| Compound | System | Method | Remark | Result |
|---|---|---|---|---|
| Ruddlesden-Popper phase Ca3Hf2O7 | stress-free, space group Cmc21, the ideal Ruddlesden-Popper cell's axes a ≤ b, single domain at 0 K and fixed strain | LDA | not checked against measurements | permittivity between fields of ±1 MV/cm (along b) 21.5; polarization induced by 1 MV/cm (along b, in the stiffer sense) 1.80 μC/cm²; energy density stored at 1 MV/cm (along b, in the stiffer sense) 0.90 J/cm³; polarization induced by 1 MV/cm (along b, in the softer sense) 1.82 μC/cm²; energy density stored at 1 MV/cm (along b, in the softer sense) 0.91 J/cm³ |
| rutile TiO2 supercell (16 formula units) containing 1 oxygen vacancy and 1 Zn substituting for Ti | lowest-energy configuration found, relaxed at zero stress, space group Cm, ideal rutile axes a ≤ b, single domain, clamped, 0 K | r2SCAN+rVV10 with PBEsol's Born charges and ε∞ | this method missed its lab check; the cell is polar, so this may be a frozen ferroelectric's response; undoped rutile TiO2 comes out much too soft | permittivity between fields of ±1 MV/cm (along c) 223; polarization induced by 1 MV/cm (along c, in the stiffer sense) 14.61 μC/cm²; energy density stored at 1 MV/cm (along c, in the stiffer sense) 6.19 J/cm³; polarization induced by 1 MV/cm (along c, in the softer sense) 24.75 μC/cm²; energy density stored at 1 MV/cm (along c, in the softer sense) 8.85 J/cm³ |
| 8-formula-unit SrTiO3 perovskite supercell with 1 Ce substituted for Ti | stress-free, space group R3, pseudocubic axes a ≤ b ≤ c, single domain at 0 K and fixed strain | PBEsol | the same calculation in r2SCAN+rVV10 missed its lab check; the cell is polar, so this may be a frozen ferroelectric's response; omits the quantum motion that keeps real SrTiO3 non-polar | permittivity between fields of ±1 MV/cm (along c) 52.5; polarization induced by 1 MV/cm (along c, in the stiffer sense) 3.76 μC/cm²; energy density stored at 1 MV/cm (along c, in the stiffer sense) 1.81 J/cm³; polarization induced by 1 MV/cm (along c, in the softer sense) 5.37 μC/cm²; energy density stored at 1 MV/cm (along c, in the softer sense) 2.91 J/cm³ |
| anatase TiO2 with 2 Sc for Ti and 2 F for O in 8 formula units | lowest arrangement found, stress-free, space group C2/m, the ideal anatase cell's axes a ≤ b, single domain at 0 K and fixed strain | r2SCAN+rVV10 with PBEsol's Born charges and ε∞ | this method missed its lab check | permittivity between fields of ±1 MV/cm (along b) 41.1; polarization induced by 1 MV/cm (along b) 3.55 μC/cm²; energy density stored at 1 MV/cm (along b) 1.75 J/cm³ |
| perovskite SrTiO3 with 1 La for Sr and 1 N for O in 4 formula units | lowest arrangement found, stress-free, space group P1, pseudocubic axes a ≤ b ≤ c, single domain at 0 K and fixed strain | PBEsol | the same calculation in r2SCAN+rVV10 missed its lab check; the cell is polar, so this may be a frozen ferroelectric's response; omits the quantum motion that keeps real SrTiO3 non-polar | permittivity between fields of ±1 MV/cm (along a) 168; polarization induced by 1 MV/cm (along a, in the stiffer sense) 11.96 μC/cm²; energy density stored at 1 MV/cm (along a, in the stiffer sense) 5.04 J/cm³; polarization induced by 1 MV/cm (along a, in the softer sense) 17.65 μC/cm²; energy density stored at 1 MV/cm (along a, in the softer sense) 7.25 J/cm³ |
| rutile polymorph of TiO2 | single-domain (111) film, 25% of the misfit to WO2 accommodated elastically, C2/c structure, referred to ideal rutile axes a ≤ b, 0 K, constant-strain conditions | LDA | the same calculation in r2SCAN+rVV10 missed its lab check; undoped rutile TiO2 comes out much too soft | permittivity between fields of ±1 MV/cm (normal to the film) 215; polarization induced by 1 MV/cm (normal to the film) 18.97 μC/cm²; energy density stored at 1 MV/cm (normal to the film) 9.13 J/cm³ |
| rutile-structured TiO2 with 1 strontium substituted for titanium and 2 interstitially incorporated hydrogen per 8 formula units | lowest-energy configuration found, relaxed at zero stress, space group Cm, ideal rutile axes a ≤ b, single domain, clamped, 0 K | r2SCAN+rVV10 with PBEsol's Born charges and ε∞ | this method missed its lab check; the rutile cell is partly reconstructed; functionals disagree on how polar it is; undoped rutile TiO2 comes out much too soft | permittivity between fields of ±1 MV/cm (along b) 45.9; polarization induced by 1 MV/cm (along b, in the stiffer sense) 3.85 μC/cm²; energy density stored at 1 MV/cm (along b, in the stiffer sense) 1.91 J/cm³; polarization induced by 1 MV/cm (along b, in the softer sense) 4.11 μC/cm²; energy density stored at 1 MV/cm (along b, in the softer sense) 2.07 J/cm³ |
| rutile TiO2 supercell (16 formula units) containing 1 titanium vacancy and 4 F substituting for O | lowest in energy of the configurations sampled, zero-stress P1 structure, undistorted rutile axes a ≤ b, monodomain at 0 K with strain held fixed | PBEsol | the same calculation in r2SCAN+rVV10 missed its lab check; seems to include a switch that may be irreversible; the cell is polar, so this may be a frozen ferroelectric's response; undoped rutile TiO2 comes out much too soft | permittivity between fields of ±1 MV/cm (along c) 230; polarization induced by 1 MV/cm (along c, in the stiffer sense) 16.49 μC/cm²; energy density stored at 1 MV/cm (along c, in the stiffer sense) 6.88 J/cm³; polarization induced by 1 MV/cm (along c, in the softer sense) 24.01 μC/cm²; energy density stored at 1 MV/cm (along c, in the softer sense) 8.34 J/cm³ |
| perovskite modification of NdInO3 | single-domain Pnma phase at 0 K, lattice fixed at its stress-free parameters, a ≤ b ≤ c in pseudocubic notation | PBEsol | not checked against measurements | permittivity between fields of ±1 MV/cm (along a) 26.2; polarization induced by 1 MV/cm (along a) 2.23 μC/cm²; energy density stored at 1 MV/cm (along a) 1.11 J/cm³ |
| anatase TiO2 with 2 N for O and 1 O vacancy in 16 formula units | lowest arrangement found, stress-free, space group Pm, the ideal anatase cell's axes a ≤ b, single domain at 0 K and fixed strain | LDA | the same calculation in r2SCAN+rVV10 missed its lab check | permittivity between fields of ±1 MV/cm (along b) 45.0; polarization induced by 1 MV/cm (along b, in the stiffer sense) 3.89 μC/cm²; energy density stored at 1 MV/cm (along b, in the stiffer sense) 1.94 J/cm³; polarization induced by 1 MV/cm (along b, in the softer sense) 3.89 μC/cm²; energy density stored at 1 MV/cm (along b, in the softer sense) 1.95 J/cm³ |
| perovskite modification of BaSnO3 | (111) epilayer, in-plane strain +2%, space group R-3m, pseudocubic a ≤ b ≤ c, monodomain, strain clamped, T = 0 K | r2SCAN+rVV10 with PBEsol's Born charges and ε∞ | not checked against measurements; functionals give different space groups | permittivity between fields of ±1 MV/cm (normal to the film) 18.8; polarization induced by 1 MV/cm (normal to the film) 1.57 μC/cm²; energy density stored at 1 MV/cm (normal to the film) 0.79 J/cm³ |
| rutile-structured TiO2 with 1 aluminum substituted for titanium and 1 interstitially incorporated hydrogen per 8 formula units | most stable ordering in the search, (001) layer under 0% equibiaxial strain, P1 phase, a ≤ b along the ideal rutile axes, evaluated for one domain at constant strain and 0 K | r2SCAN+rVV10 with PBEsol's Born charges and ε∞ | this method missed its lab check; undoped rutile TiO2 comes out much too soft | permittivity between fields of ±1 MV/cm (normal to the film) 118; polarization induced by 1 MV/cm (normal to the film, in the stiffer sense) 10.21 μC/cm²; energy density stored at 1 MV/cm (normal to the film, in the stiffer sense) 4.89 J/cm³ |
| a (110) superlattice of rutile TiO2 and HfO2 | 2 and 2 cation planes in turn, stress-free, space group P-1, the ideal rutile cell's axes a ≤ b, single domain at 0 K and fixed strain | PBEsol | the same calculation in r2SCAN+rVV10 missed its lab check; undoped rutile TiO2 comes out much too soft | permittivity between fields of ±1 MV/cm (normal to the layers) 44.2; polarization induced by 1 MV/cm (normal to the layers) 3.83 μC/cm²; energy density stored at 1 MV/cm (normal to the layers) 1.91 J/cm³ |
| rutile-structured TiO2 with 1 yttrium substituted for titanium and 1 interstitially incorporated hydrogen per 8 formula units | lowest in energy of the configurations sampled, zero-stress P1 structure, undistorted rutile axes a ≤ b, monodomain at 0 K with strain held fixed | PBEsol | the same calculation in r2SCAN+rVV10 missed its lab check; the cell is polar, so this may be a frozen ferroelectric's response; undoped rutile TiO2 comes out much too soft | permittivity between fields of ±1 MV/cm (along c) 76.7; polarization induced by 1 MV/cm (along c, in the stiffer sense) 6.49 μC/cm²; energy density stored at 1 MV/cm (along c, in the stiffer sense) 3.20 J/cm³; polarization induced by 1 MV/cm (along c, in the softer sense) 6.91 μC/cm²; energy density stored at 1 MV/cm (along c, in the softer sense) 3.48 J/cm³ |
| BaTiO3 (perovskite, 8 f.u.) with 1 Y-for-Ti and 1 Ta-for-Ti substitutions | most stable configuration found, fully relaxed cell, monoclinic Cm, pseudocubic a ≤ b ≤ c, monodomain, constant strain, T = 0 K | r2SCAN+rVV10 with PBEsol's Born charges and ε∞ | this method missed its lab check; the cell is polar, so this may be a frozen ferroelectric's response | permittivity between fields of ±1 MV/cm (along b) 71.3; polarization induced by 1 MV/cm (along b, in the stiffer sense) 4.21 μC/cm²; energy density stored at 1 MV/cm (along b, in the stiffer sense) 1.94 J/cm³; polarization induced by 1 MV/cm (along b, in the softer sense) 8.25 μC/cm²; energy density stored at 1 MV/cm (along b, in the softer sense) 4.10 J/cm³ |
| perovskite BaTiO3 | (001) film clamped to the lattice of SrRuO3, space group P4mm, pseudocubic axes a ≤ b, single domain at 0 K and fixed strain | PBEsol | the same calculation in r2SCAN+rVV10 missed its lab check; the cell is polar, so this may be a frozen ferroelectric's response | permittivity between fields of ±1 MV/cm (normal to the film) 22.4; polarization induced by 1 MV/cm (normal to the film, in the stiffer sense) 1.88 μC/cm²; energy density stored at 1 MV/cm (normal to the film, in the stiffer sense) 0.93 J/cm³ |
| Ruddlesden-Popper Ca4Ti3O10 | stress-free, space group P21/c, the ideal Ruddlesden-Popper cell's axes a ≤ b, single domain at 0 K and fixed strain | PBEsol | the same calculation in r2SCAN+rVV10 missed its lab check; the Ruddlesden-Popper cell can't hold tilts that may lower it | permittivity between fields of ±1 MV/cm (along b) 132; polarization induced by 1 MV/cm (along b) 11.63 μC/cm²; energy density stored at 1 MV/cm (along b) 4.94 J/cm³ |
| Al/Mo co-substituted anatase TiO2 with 2 Al and 1 Mo on the Ti sublattice per 16 f.u. | minimum-energy configuration among those examined, no residual stress, sp. gr. P-4m2, anatase parent-cell axes (a ≤ b), monodomain at constant strain and 0 K | LDA | the same calculation in r2SCAN+rVV10 missed its lab check | permittivity between fields of ±1 MV/cm (along b) 40.6; polarization induced by 1 MV/cm (along b) 3.51 μC/cm²; energy density stored at 1 MV/cm (along b) 1.75 J/cm³ |
| Ruddlesden-Popper phase Ca2HfO4 | (001) film at -2% biaxial strain, space group Pbca, the ideal Ruddlesden-Popper cell's axes a ≤ b, single domain at 0 K and fixed strain | PBEsol | not checked against measurements | permittivity between fields of ±1 MV/cm (normal to the film) 15.5; polarization induced by 1 MV/cm (normal to the film) 1.29 μC/cm²; energy density stored at 1 MV/cm (normal to the film) 0.64 J/cm³ |
| perovskite SrHfO3 | (111) film at 0% biaxial strain, space group Pnma, pseudocubic axes a ≤ b ≤ c, single domain at 0 K and fixed strain | LDA | not checked against measurements | permittivity between fields of ±1 MV/cm (normal to the film) 29.2; polarization induced by 1 MV/cm (normal to the film) 2.50 μC/cm²; energy density stored at 1 MV/cm (normal to the film) 1.25 J/cm³ |
| anatase-structured TiO2 | (100) film at +1% biaxial strain, space group Imma, the ideal anatase cell's axes, single domain at 0 K and fixed strain | r2SCAN+rVV10 with PBEsol's Born charges and ε∞ | this method missed its lab check | permittivity between fields of ±1 MV/cm (normal to the film) 52.6; polarization induced by 1 MV/cm (normal to the film) 4.57 μC/cm²; energy density stored at 1 MV/cm (normal to the film) 2.27 J/cm³ |
| superlattice of alternating rutile TiO2 and SiO2 layers in the (110) orientation | 2 and 1 cation planes in turn, stress-free, space group Cmmm, the ideal rutile cell's axes a ≤ b, single domain at 0 K and fixed strain | PBEsol | the same calculation in r2SCAN+rVV10 missed its lab check; functionals give different space groups; undoped rutile TiO2 comes out much too soft | permittivity between fields of ±1 MV/cm (normal to the layers) 36.6; polarization induced by 1 MV/cm (normal to the layers) 3.15 μC/cm²; energy density stored at 1 MV/cm (normal to the layers) 1.58 J/cm³ |
| anatase TiO2:Be,F (1 Be replacing Ti, 2 F replacing O, 8-formula-unit cell) | most stable configuration found, cell and ions fully relaxed, P1 symmetry, ideal anatase axes (a ≤ b), single-domain response at fixed strain, T = 0 K | PBEsol | the same calculation in r2SCAN+rVV10 missed its lab check; the cell is polar, so this may be a frozen ferroelectric's response | permittivity between fields of ±1 MV/cm (along a) 52.5; polarization induced by 1 MV/cm (along a, in the stiffer sense) 4.50 μC/cm²; energy density stored at 1 MV/cm (along a, in the stiffer sense) 2.21 J/cm³; polarization induced by 1 MV/cm (along a, in the softer sense) 4.62 μC/cm²; energy density stored at 1 MV/cm (along a, in the softer sense) 2.28 J/cm³ |
| perovskite modification of SrTiO3 | (110) film clamped to the lattice of SrRuO3, space group Cc, pseudocubic axes a ≤ b, single domain at 0 K and fixed strain | PBEsol | the same calculation in r2SCAN+rVV10 missed its lab check; functionals disagree on how polar it is; seems to include a switch that may be irreversible; the cell is polar, so this may be a frozen ferroelectric's response; omits the quantum motion that keeps real SrTiO3 non-polar | permittivity between fields of ±1 MV/cm (normal to the film) 304; polarization induced by 1 MV/cm (normal to the film, in the stiffer sense) 9.99 μC/cm²; energy density stored at 1 MV/cm (normal to the film, in the stiffer sense) 4.26 J/cm³ |
| rutile TiO2 supercell (8 formula units) containing 1 oxygen vacancy and 2 Al substituting for Ti | lowest-energy configuration found, (100) film under +2% biaxial strain, space group P1, ideal rutile axes, single domain, 0 K, constant strain | r2SCAN+rVV10 with PBEsol's Born charges and ε∞ | this method missed its lab check; undoped rutile TiO2 comes out much too soft | permittivity between fields of ±1 MV/cm (normal to the film) 28.1; polarization induced by 1 MV/cm (normal to the film, in the stiffer sense) 2.37 μC/cm²; energy density stored at 1 MV/cm (normal to the film, in the stiffer sense) 1.18 J/cm³ |
| superlattice of alternating rutile TiO2 and SiO2 layers in the (100) orientation | 1 and 1 cation planes in turn, stress-free, space group Cmmm, the ideal rutile cell's axes, single domain at 0 K and fixed strain | LDA | the same calculation in r2SCAN+rVV10 missed its lab check; undoped rutile TiO2 comes out much too soft | permittivity between fields of ±1 MV/cm (normal to the layers) 25.0; polarization induced by 1 MV/cm (normal to the layers) 2.13 μC/cm²; energy density stored at 1 MV/cm (normal to the layers) 1.06 J/cm³ |
| perovskite LaLuO3 | (001) film at 0% biaxial strain, space group Pnma, pseudocubic axes a ≤ b, single domain at 0 K and fixed strain | r2SCAN+rVV10 with PBEsol's Born charges and ε∞ | not checked against measurements | permittivity between fields of ±1 MV/cm (normal to the film) 27.7; polarization induced by 1 MV/cm (normal to the film) 2.37 μC/cm²; energy density stored at 1 MV/cm (normal to the film) 1.20 J/cm³ |
| a (110) superlattice of rock-salt SrO and BaO | 2 and 1 cation planes in turn, stress-free, space group Immm, pseudocubic axes a ≤ b, single domain at 0 K and fixed strain | LDA | not checked against measurements | permittivity between fields of ±1 MV/cm (normal to the layers) 27.9; polarization induced by 1 MV/cm (normal to the layers) 2.38 μC/cm²; energy density stored at 1 MV/cm (normal to the layers) 1.20 J/cm³ |
| perovskite cell of 4 SrTiO3 units with co-substitution of 1 Sr by La and 1 Ti by Al | single-domain (001) film at 0 K, biaxial strain of 0%, lowest-energy atomic arrangement found, space group P1, pseudocubic basis with a ≤ b, constant-strain values | PBEsol | the same calculation in r2SCAN+rVV10 missed its lab check; for one orientation of the dopants; the cell is polar, so this may be a frozen ferroelectric's response; omits the quantum motion that keeps real SrTiO3 non-polar | permittivity between fields of ±1 MV/cm (normal to the film) 65.4; polarization induced by 1 MV/cm (normal to the film, in the stiffer sense) 5.63 μC/cm²; energy density stored at 1 MV/cm (normal to the film, in the stiffer sense) 2.77 J/cm³ |
| rutile TiO2 supercell (8 formula units) containing 1 oxygen vacancy and 2 Ga substituting for Ti | monodomain (110) epilayer, -2% biaxial strain, most stable arrangement identified, sp. gr. Cm, ideal rutile crystal axes a ≤ b, constant-strain conditions at 0 K | LDA | the same calculation in r2SCAN+rVV10 missed its lab check; for one orientation of the dopants; the cell is polar, so this may be a frozen ferroelectric's response; undoped rutile TiO2 comes out much too soft | permittivity between fields of ±1 MV/cm (normal to the film) 109; polarization induced by 1 MV/cm (normal to the film, in the stiffer sense) 9.10 μC/cm²; energy density stored at 1 MV/cm (normal to the film, in the stiffer sense) 4.01 J/cm³ |
| 8-formula-unit BaTiO3 perovskite supercell with 6 Sn substituted for Ti | single SQS cell clamped at its stress-free shape and volume, P4mm space group, pseudocubic setting with a ≤ b ≤ c, one domain, T = 0 K | r2SCAN+rVV10 with PBEsol's Born charges and ε∞ | not checked against measurements | permittivity between fields of ±1 MV/cm (along b) 25.1; polarization induced by 1 MV/cm (along b) 2.14 μC/cm²; energy density stored at 1 MV/cm (along b) 1.07 J/cm³ |
| superlattice of alternating rutile TiO2 and SnO2 layers in the (001) orientation | 3 and 1 cation planes in turn, stress-free, space group Imma, the ideal rutile cell's axes a ≤ b, single domain at 0 K and fixed strain | PBEsol | the same calculation in r2SCAN+rVV10 missed its lab check; undoped rutile TiO2 comes out much too soft | permittivity between fields of ±1 MV/cm (normal to the layers) 160; polarization induced by 1 MV/cm (normal to the layers) 14.05 μC/cm²; energy density stored at 1 MV/cm (normal to the layers) 6.42 J/cm³ |